Calculated properties

* the gas-phase dissociation Mo(SiH3)F5⁺ (rearranged) → MoF5⁺ + SiH3: ωB97M-V//ωB97X-D3(BJ) (remark: not checked against measurements) dissociation energy at 0 K 4.53 eV
* gas-phase dissociation Al(vinyl)Cl2⁺ → AlCl2 + C2H3⁺: ωB97M-V//ωB97X-D3(BJ) (remark: not checked against measurements) dissociation energy at 0 K 2.67 eV
* unimolecular decomposition of the free BBr2(SH) cation to Br + BBr(SH)⁺: ωB97M-V//ωB97X-D3(BJ) (remark: not checked against measurements) dissociation energy at 0 K 1.16 eV
* gas-phase dissociation Cu(OMe)⁺ → Cu⁺ + OCH3: ωB97M-V//ωB97X-D3(BJ) (remark: not checked against measurements) dissociation energy at 0 K 1.88 eV